First-principles data

clean Mo(110) surface, surface Mo atom (bonded to 10 Mo, and to N of the adsorbate; 0.1 Å above the adsorbate-free surface's top heavy atom; one of 3 alike) beside intact adsorbed benzotriazole, coverage 0.89 per nm² by r²SCAN ΔSCF on r²SCAN+rVV10 geometries (remark: its lab check passed, but had no case like this) -> core-level Mo 3d5/2 binding energy (from the Fermi level, calibrated to one measured line) 227.85 eV, core-level Mo 3d5/2 binding-energy shift (relative to the substrate's own line) -0.04 eV, initial-state part of the Mo 3d5/2 shift (relative to the substrate's own line) 0.07 eV, final-state (screening) part of the Mo 3d5/2 shift (relative to the substrate's own line) -0.11 eV